Simulation summary

The (1 0 1) surface of BaInGeF in P4/nmm was studied in r²SCAN, where its surface energy γ equals 0.55 J m-2. The (01-12) surface of MnCoGa in P3m1 was studied in r²SCAN, where its surface energy γ equals 1.67 J m-2.